monoclinic hafnium oxide, tin replacing hafnium neighboring copper at an interstitial site, charge +2, spin 1/2, about C1 symmetry, nucleus: Hf with 7 O at 2.04 to 2.23 Å and 1 Cu at 2.56 Å, 2.56 Å from the atom with the most spin
functional: HSE06
remark: hardly checked against measurements for such a metal; the isotropic part lacks core polarization
smallest-magnitude principal value of the ¹⁷⁷Hf hyperfine tensor: -4.91 MHz
intermediate-magnitude principal value of the ¹⁷⁷Hf hyperfine tensor: -5.27 MHz
hafnium-177 hyperfine interaction tensor eigenvalue farthest from zero: -6.02 MHz

HfZrO4 (space group Pc), Y on Zr's site next to a vacancy of O, polar orthorhombic phase, Hf and Zr in alternate (001) planes, charge +2, spin 1/2, on the O site with 1 Hf and 2 Zr at a mean 2.11 Å, about C1 symmetry, nucleus: Hf with 7 O at 2.07 to 2.24 Å, 2.11 Å from the atom with the most spin
functional: HSE06
remark: the isotropic part lacks core polarization
smallest-magnitude principal value of the ¹⁷⁷Hf hyperfine tensor: -15.4 MHz
intermediate-magnitude principal value of the ¹⁷⁷Hf hyperfine tensor: -15.5 MHz
hafnium-177 hyperfine interaction tensor eigenvalue farthest from zero: -16.7 MHz